Computed values

We ran DFT (r2SCAN) on an O atom (bonded to 2 In and 1 Ga; 3.20 Å from the defect) at interstitial H (charge +1; as a hydroxyl; nearest metals Ga at 2.5 Å, In at 2.9 Å, In at 2.9 Å, Ga at 3.0 Å and Ga at 3.2 Å) in amorphous indium gallium oxide with an atomic In:Ga ratio of 1:2 (remark: such values missed their lab check; a learned potential made the glass; the structure isn't a minimum in HSE06) and found that its ¹⁷O quadrupolar coupling constant C_Q is 5.70 MHz and its EFG asymmetry parameter η is 0.07.
We ran DFT (r2SCAN) on an O atom (bonded to 1 Ga and 3 Zn at 1.91 to 2.04 Å) in amorphous Ga-Zn oxide (Ga:Zn = 1:1) (defect-free, quenched sample 3) (remark: such values missed their lab check; a learned potential made the glass) and found that its ¹⁷O quadrupolar coupling constant C_Q is -1.98 MHz and its EFG asymmetry parameter η is 0.88.
We ran HSE06 on r2SCAN geometries on an O atom (bonded to 2 Ga and 1 Zn at 1.86 to 1.97 Å) in amorphous multicomponent oxide with In, Ga and Zn cations in a mole ratio of 1:4:1 (defect-free, quenched sample 3) (remark: such values missed their lab check; a learned potential made the glass; the sign means little, as η is near 1) and found that its ¹⁷O quadrupolar coupling constant C_Q is -5.10 MHz.
We ran HSE06 on r2SCAN geometries on an O atom (bonded to 3 Ga; 2.77 Å from the defect) (the lower in coupling of 2 such) at an O vacancy with one H 2.9 Å away (charge -1; as H on metal; the missing O was bonded to 4 Ga; the metals nearest to the vacant site are Ga at 1.4 Å, Ga at 1.5 Å, Ga at 2.4 Å, Ga at 3.5 Å and Ga at 3.8 Å) in amorphous In-Ga oxide (In:Ga = 1:5) (remark: such values missed their lab check; a learned potential made the glass; metals trap two of the electrons, and in HSE06 such forms are almost never as stable as charge +1) and found that its ¹⁷O quadrupolar coupling constant C_Q is 4.70 MHz.
We ran HSE06 on r2SCAN geometries on an O atom (bonded to 3 Ga at 1.84 to 1.93 Å) (the higher in coupling of 2 such) in amorphous gallium zinc oxide with an atomic Ga:Zn ratio of 5:1 (defect-free, quenched sample 3) (remark: such values missed their lab check; a learned potential made the glass) and found that its ¹⁷O quadrupolar coupling constant C_Q is 6.19 MHz.
We ran HSE06 on r2SCAN geometries on an O atom (bonded to 1 In and 2 Ga; 2.99 Å from the defect) at interstitial H (charge -1; as H on metal; nearest metals Ga at 1.6 Å, Ga at 1.9 Å, Zn at 3.1 Å, In at 3.1 Å and Ga at 3.4 Å) in amorphous multicomponent oxide with In, Ga and Zn cations in a mole ratio of 2:1:2 (remark: such values missed their lab check; a learned potential made the glass; usually not the lowest form at this charge; includes a lasting rearrangement of the glass) and found that its ¹⁷O quadrupolar coupling constant C_Q is 4.83 MHz.
We ran HSE06 on r2SCAN geometries on an O atom (bonded to 1 In, 1 Ga and 1 Zn at 1.79 to 2.06 Å) in amorphous multicomponent oxide with In, Ga and Zn cations in a mole ratio of 3:2:1 (defect-free, quenched sample 7) (remark: such values missed their lab check; a learned potential made the glass) and found that its ¹⁷O quadrupolar coupling constant C_Q is 5.25 MHz.
We ran LAK on r2SCAN geometries on an O atom (bonded to 3 Ga; 2.52 Å from the defect) at interstitial H (charge -1; as H on metal; nearest metals Zn at 1.7 Å, Ga at 1.7 Å, Ga at 2.8 Å, Ga at 3.0 Å and Ga at 3.4 Å) in amorphous gallium zinc oxide with an atomic Ga:Zn ratio of 2:1 (remark: such values missed their lab check; a learned potential made the glass; usually not the lowest form at this charge) and found that its ¹⁷O quadrupolar coupling constant C_Q is 4.03 MHz.
We ran LAK on r2SCAN geometries on an O atom (bonded to 4 Zn; 3.26 Å from the defect) at an O vacancy (charge 0; the missing O was bonded to 1 In and 3 Zn; nearest metals Zn at 1.3 Å, Zn at 1.5 Å, Zn at 2.1 Å, In at 2.6 Å and In at 3.4 Å) in amorphous indium zinc oxide with an atomic In:Zn ratio of 1:5 (remark: such values missed their lab check; a learned potential made the glass; includes a lasting rearrangement of the glass; the sign means little, as η is near 1) and found that its ¹⁷O quadrupolar coupling constant C_Q is -1.77 MHz.
We ran HSE06 on r2SCAN geometries on an O atom (bonded to 2 In and 2 Zn at 1.94 to 2.24 Å) in amorphous indium zinc oxide with an atomic In:Zn ratio of 5:1 (defect-free, quenched sample 7) (remark: such values missed their lab check; a learned potential made the glass) and found that its ¹⁷O quadrupolar coupling constant C_Q is -1.91 MHz.
We ran LAK on r2SCAN geometries on an O atom (bonded to 4 In; 3.43 Å from the defect) at an O vacancy (charge +2; the missing O was bonded to 2 In and 1 Zn; nearest metals Zn at 1.9 Å, In at 2.2 Å, In at 2.3 Å, In at 3.2 Å and In at 3.5 Å) in amorphous multicomponent oxide with In, Ga and Zn cations in a mole ratio of 10:1:1 (remark: such values missed their lab check; a learned potential made the glass) and found that its ¹⁷O quadrupolar coupling constant C_Q is 2.85 MHz.
When an O atom (bonded to 3 In and 1 Ga at 2.00 to 2.18 Å) in amorphous indium gallium oxide with an atomic In:Ga ratio of 2:1 (defect-free, quenched sample 7) is calculated with HSE06 on r2SCAN geometries (remark: such values missed their lab check; a learned potential made the glass), the ¹⁷O quadrupolar coupling constant C_Q is -1.17 MHz.
When an O atom (bonded to 1 In and 3 Ga; 3.67 Å from the defect) at interstitial H (charge -1; as a hydroxyl; nearest metals Ga at 2.5 Å, In at 2.5 Å, In at 2.7 Å, In at 2.7 Å and In at 2.8 Å) in amorphous indium gallium oxide with an atomic In:Ga ratio of 1:1 is calculated with DFT (r2SCAN) (remark: such values missed their lab check; a learned potential made the glass; it may ionize in a larger cell; metals trap two of the electrons, and in HSE06 such forms are almost never as stable as charge +1; includes a lasting rearrangement of the glass), the ¹⁷O quadrupolar coupling constant C_Q is 3.74 MHz and the EFG asymmetry parameter η is 0.12.
We ran LAK on r2SCAN geometries on an O atom (bonded to 2 In, 1 Ga and 1 Zn; 3.41 Å from the defect) at two interstitial H from a split H2 (charge 0; as one H on metal and a hydroxyl; the metals nearest to either H are Zn at 1.9 Å, In at 1.9 Å, Ga at 2.4 Å, In at 2.5 Å and Zn at 3.2 Å) in low-density amorphous InGaZnO₄ (4.75 g/cm³) (remark: such values missed their lab check; a learned potential made the glass) and found that its ¹⁷O quadrupolar coupling constant C_Q is 1.68 MHz.
We ran HSE06 on r2SCAN geometries on an O atom (neighbours Zn at 1.98 Å (which has 3 O), In at 2.09 Å (5 O), In at 2.18 Å (6 O), In at 2.18 Å (4 O); 2.59 Å from the defect) at an O vacancy holding one H (charge +1; as H on metal; the missing O was bonded to 2 In and 2 Zn; nearest metals Zn at 1.8 Å, In at 2.0 Å, In at 2.5 Å, Zn at 2.7 Å and In at 3.5 Å) in amorphous multicomponent oxide with In, Ga and Zn cations in a mole ratio of 2:1:3 (remark: such values missed their lab check; a learned potential made the glass) and found that its ¹⁷O quadrupolar coupling constant C_Q is -1.71 MHz and its EFG asymmetry parameter η is 0.54.
We ran HSE06 on r2SCAN geometries on an O atom (bonded to 4 Zn; 2.75 Å from the defect) at an O vacancy holding one H (charge -1; as H on metal; the missing O was bonded to 1 In and 3 Zn; nearest metals Zn at 1.9 Å, Zn at 2.0 Å, Zn at 2.1 Å, In at 2.2 Å and Zn at 3.1 Å) in amorphous indium zinc oxide with an atomic In:Zn ratio of 1:3 (remark: such values missed their lab check; a learned potential made the glass; it may ionize in a larger cell; metals trap two of the electrons, and in HSE06 such forms are almost never as stable as charge +1) and found that its ¹⁷O quadrupolar coupling constant C_Q is -1.88 MHz.